DFT results

[rVV10] U-Co compound UCo3 [#12], Rh substitutional on Co (site 1 of 3), 1/27 substitution: density of states within about 0.4 eV of the Fermi level = 1.658 states/eV per atom
[r2SCAN meta-GGA] Zr-Mn-Rh compound Zr2MnRh [#123], (1 1 0)-oriented surface, t_film = 11.3 Å (remark: doubtful): work function = 3.86 eV
[r2SCAN meta-GGA] lead tin selenide (Pb3SnSe4) [#123], (1 1 0)-oriented surface, t_film = 15.1 Å: electron affinity = 3.65 eV
[DFT (PBEsol)] Fe [Fm-3m] (remark: doubtful): lattice constant a = 10.27 Å [measured: a = 3.6 Å (γ (fcc))]